Formula & Space group & System & Method & Remark & Result \\
\hline
cubic KSrHgAs & #216 & - & HLE16 & - & mean electronic relative permittivity 12.05; long-wavelength refractive index (mean over directions) 3.471; birefringence (extraordinary less ordinary index) 0.000 \\
KRb3Pt2H4 & P-4m2 & -1.6% uniaxial strain along [100] & r2SCAN+D3(BJ) & - & mean electronic relative permittivity 3.228; long-wavelength refractive index (mean over directions) 1.797 \\
tetragonal ordered CsAgSe0.5Te0.5 & #99 & in the Cs2Na2SeTe lattice & DFT (PBEsol) & doubtful & mean electronic relative permittivity 6.799; long-wavelength refractive index (mean over directions) 2.607 \\
monoclinic ScSb2Se4Br & #12 & - & r2SCAN meta-GGA & - & mean electronic relative permittivity 9.197; long-wavelength refractive index (mean over directions) 3.033 \\
monoclinic AgZn2AlSeS3 & #8 & - & r2SCAN meta-GGA & - & mean electronic relative permittivity 5.637; long-wavelength refractive index (mean over directions) 2.374 \\
tetragonal Al2SiSe & #122 & - & DFT (PBEsol) & doubtful & mean electronic relative permittivity 10.56; long-wavelength refractive index (mean over directions) 3.249 \\
tetragonal scheelite lutetium orthoniobate & - & - & r2SCAN meta-GGA & - & mean electronic relative permittivity 4.590; long-wavelength refractive index (mean over directions) 2.142; birefringence (extraordinary less ordinary index) -0.078 \\
monoclinic ordered Cs0.5K0.5LiSnS2 & #8 & - & r2SCAN meta-GGA & - & mean electronic relative permittivity 4.576; long-wavelength refractive index (mean over directions) 2.139 \\
Ga4SiGeSe2 & I-4 & - & GAM & doubtful & mean electronic relative permittivity 12.37; long-wavelength refractive index (mean over directions) 3.517 \\
wurtzite-derived Mg2SbN3 & - & - & r2SCAN meta-GGA & - & mean electronic relative permittivity 4.985; long-wavelength refractive index (mean over directions) 2.233 \\
triclinic ordered Sn0.75Ge0.25S2 & #1 & - & DFT (PBEsol) & - & mean electronic relative permittivity 6.928; long-wavelength refractive index (mean over directions) 2.632 \\
triclinic AlPOTe3 & #1 & - & DFT-LDA & doubtful & mean electronic relative permittivity 8.726; long-wavelength refractive index (mean over directions) 2.954 \\